PET-MAD (a learned potential) predicts that oxygen on two atomic layers of lead supported on the (0001) face of yttrium (strain +2.5%) has an O adsorption energy at 1/4 ML coverage of -2.54 eV, an O adsorption energy (θ = 1/4 → 1/2 ML) of -2.79 eV, an E_ads(O) from 1/2 to 1 ML of -2.28 eV and a surface-normal vibrational wavenumber of O at 1/4 ML of 246 cm^-1.